Simulation summary

With DFT-HSE06, we obtain for the Cl-Mg pair (ClO–MgAl) in α-Al2O3 [R-3c, #167] (charge +1, spin 1/2, about C1 symmetry) (remark: this charge is never the stable one) a total spin-up minus spin-down population of the Al atoms of -0.02 electrons, a total spin-up minus spin-down population of the Cl atoms of 0.01 electrons, a total spin-up minus spin-down population of the Mg atoms of 0.00 electrons and a total spin-up minus spin-down population of the O atoms of 1.01 electrons.